Calculations on CaPd2P (Pnma) with r2SCAN meta-GGA yield a Ca 3d partial density of states at the Fermi level per eV per Ca atom of 0.19, a Pd 4d partial density of states at the Fermi level per eV per Pd atom of 0.30 and a P 3p partial density of states at the Fermi level per eV per P atom of 0.52.
With r2SCAN meta-GGA, we obtain for Ba4Ir (Fdd2) a volume of 52 A^3/atom.
With HSE06 hybrid DFT, we obtain for BaAu2SiSe4 (I222) a calculated band-gap energy of 1.4 eV.
Calculations on Ba2CaBiO6 (Fm-3m) with r2SCAN meta-GGA yield a calculated energy gap for the semiconducting spin direction of 3.28 eV.
With r²SCAN+U+rVV10, we obtain for KNiRuCl6 (P312) an average Bader volume of K of 21.8 Å³, an average Bader volume of Ni of 10.1 Å³, an average Bader volume of Ru of 13.4 Å³ and an average Bader volume of Cl of 28.8 Å³.
Calculations on Ti2TaZn2 (I4/mmm) with r2SCAN meta-GGA yield a magnetic moment per atom of 0.0 μB per atom.
With r²SCAN+rVV10, we obtain for ordered TlI0.2Br0.8 (I4/mmm) an energy above the convex hull of 39 meV per atom, a crystal binding energy relative to isolated atoms of 2.78 eV/atom, a crystal density of 6.55 g/cm^3 and a SOC-corrected formation energy of -0.785 eV/atom.
Calculations on Rh2SbTe3 (Pm) with r2SCAN meta-GGA yield a C44 of 37.2 GPa, a C55 of 63.7 GPa, a C66 of 48.6 GPa, a C15 of 5.5 GPa, a C25 of 0.1 GPa and a C35 of 0.8 GPa.
With HSE06 hybrid DFT, we obtain for La2SnS5 (Pbam) a calculated smallest direct gap of 0.73 eV, a calculated E_g^SOC of 0.59 eV and a calculated direct gap E_g,dir with spin-orbit coupling included of 0.73 eV.
With r2SCAN meta-GGA, we obtain for Ba5PtAu2O (Cmc2_1) a N(E_F) of 0.48 per eV per atom.
With r²SCAN+rVV10, we obtain for Bi2MnTe4 (C2/m) a C46 of 0.8 GPa.
With r²SCAN+rVV10 shifted to the HSE06 gap, we obtain for PbTcO4I (C2/m) a refractive index extrapolated to infinite wavelength of 2.27, an ion-clamped dielectric constant of 5.17, a real part of the complex refractive index at 589 nm of 2.59, a birefringence Δn at long wavelengths of 0.253, a 589 nm birefringence of 0.516 and an optical absorption edge at 1 μm⁻¹ (direct transitions only) of 2.05 eV.